First-principles data

CsBF4 (space group Pnma), Ra substituting for Cs, 1 in 4
functional: HSE06
remark: doubtful
total magnetic moment per cell: 0.333 μ_B
max. atomic spin moment ms: 0.033 μ_B